Computed values

- fluorinated monoclinic HfO2(-111), with 18.3 F per nm², surface F atom (bonded to Hf, and to Hf of the adsorbate; 0.4 Å above the adsorbate-free surface's top heavy atom) beside intact adsorbed Hf(NEtMe)4, coverage 0.76 per nm²: HSE06 ΔSCF on r2SCAN+rVV10 geometries (remark: its lab check passed, but had no case like this; the surface is metastable, as it has a lower form; a bond of the surface opens) F 1s core-level binding energy (CLBE, from the surface's pre-adsorption vacuum level, aligned to one measured peak) 692.02 eV
- diamond cubic Si (Fd-3m, #227), substitutional tellurium atom neighboring a substitutional indium atom (TeSi–InSi), in its lowest form at each charge: HSE06 hybrid DFT lowest eigenvalue of the elastic dipole tensor in charge state +1, with the Fermi level at the VBM (positive for lattice expansion) 13.4 eV, middle eigenvalue of the elastic dipole tensor, charge state +1, EF at the valence band maximum (positive for lattice expansion) 15.2 eV, maximum eigenvalue of the elastic dipole tensor Pij for q = +1 and EF = E_VBM (positive = expansive) 15.2 eV
- In2O3 with an amorphous structure, In atom (bonded to 4 O at 2.09 to 2.13 Å), defect-free, quenched sample 6: HSE06 on r2SCAN geometries (remark: such values missed their lab check, which had only other elements; a learned potential made the glass; the sign means little, as η is near 1) ¹¹⁵In quadrupolar coupling constant C_Q -299 MHz
- the reaction MoH2Cp2* → MoH2(Cp)* + (Cp)* on Mo(110) precovered with 1.1 (Cp) per nm², 1.75 nm² cell: harmonic transition-state theory on optB88-vdW//rev-vdW-DF2 (remark: the same calculation in rev-vdW-DF2 missed its lab check on clean surfaces' barriers; an adsorbate's ring lies on the surface, and has nearly left its metal; it may split as it lands; may be too fast, as any rise to the separated fragments isn't counted) log10(kf/s⁻¹) at 200 °C 11.1, log10(kf/s⁻¹) at 300 °C 11.5, log10(kf/s⁻¹) at 400 °C 11.7
- gaseous Ta(NtBu), name: (tert-butylimido)tantalum: binary-encounter-Bethe (BEB) theory on G0W0 levels//ωB97X-D3(BJ) (remark: not checked against measurements) σ_ion (total, electron impact, 50 eV) 20.6 Å², σ_ion (total, electron impact, 70 eV) 21.0 Å², σ_ion (total, electron impact, 100 eV) 20.0 Å², σ_ion (total, electron impact, 200 eV) 15.4 Å², σ_ion (total, electron impact, 500 eV) 8.88 Å², σ_ion (total, electron impact, 1000 eV) 5.34 Å²
- unsupported (100) nanosheet comprising 6 cationic layers of orthorhombic Pca21-ZrO2, polar axis c, 1×2 cell, bare, doped with 1 Zn for Zr and 1 O vacancy per 51 Å² cell, dopants in the second cation layer: PBEsol on r2SCAN+rVV10 geometries (remark: not checked against measurements) energy of solution with wurtzite ZnO as reactant and monoclinic ZrO2 as product 0.810 eV per Zn, change in vacuum-level offset upon doping (face nearer the dopants minus far face) 0.17 eV
- SiH2Cl–H bond-breaking step SiH3Cl* → SiH2Cl* + H* on Si-terminated TaSi2(10-12) with 7.9 CH3 nm⁻² preadsorbed, 1.53 nm² cell: r2SCAN+rVV10//rev-vdW-DF2 (remark: the same calculation in rev-vdW-DF2 missed its lab check on clean surfaces' barriers; the surface itself rearranges; an adsorbed state may be short-lived; it may split as it lands; the layer has a lower arrangement that the search missed) activation energy (Ea) relative to the adsorbed reactant state 0.11 eV
- gas-phase dissociation YCl3(PMe3) → YCl2(PMe3) + Cl: r2SCAN-D4//ωB97X-D3(BJ) (remark: not checked against measurements) bond cleavage energy at 0 K 5.75 eV
- a-InZnO (In:Zn = 5:1), O atom (bonded to 3 In; 2.61 Å from the defect) at interstitial H (charge +1; as a hydroxyl; nearest metals In at 2.4 Å, In at 2.6 Å, Zn at 2.8 Å, In at 2.8 Å and In at 2.8 Å): r2SCAN meta-GGA (remark: such values missed their lab check; a learned potential made the glass) ¹⁷O QCC (C_Q) 4.84 MHz, asymmetry parameter η of the electric field gradient tensor 0.13
- a-GaZnO (Ga:Zn = 5:1), O atom (neighbours Ga at 1.83 Å (which has 5 O), Ga at 1.90 Å (4 O), Zn at 1.99 Å (4 O); 1.79 Å from the defect) at an O vacancy with one H 3.9 Å away (charge -1; as H on metal; the missing O was bonded to 2 Ga and 2 Zn; the metals nearest to the vacant site are Ga at 1.4 Å, Ga at 1.7 Å, Ga at 2.1 Å, Ga at 3.0 Å and Ga at 3.6 Å): LAK on r2SCAN geometries (remark: such values missed their lab check; a learned potential made the glass; metals trap two of the electrons) ¹⁷O QCC (C_Q) 4.45 MHz, asymmetry parameter η of the electric field gradient tensor 0.37
- the aqueous cleavage of the In-N bond of [In(OH)3-NH2]⁻ (a cluster model of InN in an alkali) by HF2⁻, 3 further explicit waters, etchant at 1 mol/L, an alternative to the lowest path found, a path on which the metal first binds the new group: ωB97M-V/C-PCM//B3LYP-D4 (remark: this method missed its lab check; continuum solvation is poor at so high a charge; the metal has fewer neighbors than in many solids, so may react far more easily than its film; the metal may hold too few waters; ωB97M-V's barriers on metals are below measured ones) Gibbs energy of activation at 25 °C taken as the largest increase from the reactants or any preceding minimum 31.7 kJ mol⁻¹
- a-InGaO (In:Ga = 1:1), O atom (bonded to 1 In and 3 Ga; to 1 In and 2 Ga without the defect; 2.61 Å from the defect) at interstitial H (charge -1; as H on metal; nearest metals Ga at 1.7 Å, Ga at 2.0 Å, In at 3.1 Å, In at 3.1 Å and In at 3.3 Å): LAK on r2SCAN geometries (remark: such values missed their lab check; a learned potential made the glass; usually not the lowest form at this charge) ¹⁷O QCC (C_Q) 3.76 MHz